Computed values

r2SCAN+rVV10 gives Cu substituting for Sn in SnPb3O4 [I4mm] (1 in 4) a calculated widest gap in the density of states around EF of 1.153 eV and a calculated HOMO-LUMO gap of 1.153 eV. LAK predicts that SnSi3C2Ge2 [R3m] has a DOS within ~0.4 eV of EF of 0.082 states/eV per atom. GGA-PBEsol gives a Si dopant on an As site (SiAs) (6-fold site) in NbAs2 [No. 12] (8.33% Si doping) an a-axis lattice constant of 9.339 Å, a b-axis lattice constant of 3.319 Å, a c-axis length of 7.783 Å, a doped-site bond distance d_avg, averaged over the 6 nearest neighbours of 2.635 Å and a relative change in volume per atom of -0.718 %. rVV10 predicts that a neutral O vacancy (VO) (site 3 of 3) in CrO3 [No. 40] (cell size N_atoms = 32) has a M_tot per cell of 2 μ_B and a max. atomic spin moment ms of 0.476 μ_B. r²SCAN gives Ag8O3F [P-3m1] a crystallographic density Dx of 8.943 g/cc, a mean nearest-neighbour distance of 2.322 Å, an a-axis lattice constant of 6.252 Å, a c-axis length of 5.102 Å, an average nearest-neighbor distance around F (CN = 6) of 2.404 Å and an average nearest-neighbor distance around O (CN = 6) of 2.321 Å. PBE+D3(BJ) predicts that Sb4SeTe5 [P2/m] has an a-axis lattice constant of 7.312 Å, a b-axis lattice constant of 4.229 Å, a c-axis length of 10.19 Å, a crystallographic density Dx of 6.527 g/cc, a mean nearest-neighbour distance of 3.003 Å and a conventional unit cell angle β of 103.6 degrees. r²SCAN gives an ultrathin sheet of ordered In0.5Al0.5Se (remark: doubtful) an electron affinity of 4.34 eV. GGA-PBE gives MoTa(010) surface [No. 65] (14.0 Å slab) a DOS within ~0.2 eV of EF of 0.791 states/eV per atom.